DFT results

## o-hafnium dioxide (Pca2₁, no. 29), N_O-Sr_Hf pair, charge +2, at a 3-fold site of O, C1 symmetry, local vibrational mode: the highest of 2
r²SCAN results
remark: its lab check passed, but had no case like this
ν_harm(¹⁵N) − ν_harm(¹⁴N) for isotopic substitution of the defect N: -21.5 cm⁻¹
harmonic isotopic shift on replacing ¹⁶O with ¹⁸O at a site 1.35 Å from the defect's N: -17.6 cm⁻¹